Calculated properties

formula; space group; case; theory; remark; result
Co3Sn2Pd2Ni; P-4m2; -; v2-sregTM; -; "D(E) averaged from about 0.2 eV below to about 0.2 eV above E_F 0.736 states/eV per atom; electron spin polarization in an energy window around E_F -38.98 %; maximum site-projected spin moment 1.620 μ_B"
RuB; Immm; -; r2SCAN+SOC; -; cell volume per atom 10.3 Å3/atom
half-Heusler ErNiBi; F-43m; -; PBEsol+DMFT; -; "largest long-lived d-shell local moment in the paramagnetic state 0.001 μ_B; largest unscreened (instantaneous) d-shell local moment 0.941 μ_B"
γ-glycine (C2H5NO2); P31; external pressure of 4 GPa; r2SCAN+D3(BJ); doubtful; orientationally averaged effective hole mass (harmonic average) 3.180 m0